First-principles data

AlAsSSe3 (space group P1), -0.8% uniaxial strain along [010] by PET-MAD-S 1.6 (machine-learned potential) -> E_strain 0.116 meV/atom, uniaxial stress (tension positive) -0.170 GPa